Calculated properties

formula  symmetry  system  theory  remark  surface energy per unit area [J/m^2]
MoSi2-type PdTi2(101) surface  I4/mmm  11.8 Å thick film  HSE06  doubtful: it includes the strain energy of another functional's geometry  2.24